compound; system; functional; remark; result
V_O with added S near the a-HfO2/a-InGaZn4O7 interface; 0.6 angstroms inside the InGaZn4O7 (amorphous) from interface 1; hybrid DFT (HSE06); "one site in one model; a metastable level; the glass itself may hold the carrier; this method missed its lab check"; Fermi level above the amorphous InGaZn4O7 VBM at which charge states +1 and 0 have equal formation energy 0.99 eV
missing O atom with 2 H atoms added, near the boundary of amorphous Al2O3 on amorphous InGaZn4O7; 0.2 angstroms inside the InGaZn4O7 (amorphous) from interface 2; hybrid DFT (HSE06); "one site in one model; one charge is only metastable; includes a wider rearrangement of the stack; this method missed its lab check"; "Fermi level above the amorphous InGaZn4O7 VBM at which charge states +2 and +1 have equal formation energy 3.94 eV; Fermi level above the amorphous InGaZn4O7 VBM at which charge states +2 and 0 have equal formation energy 3.01 eV"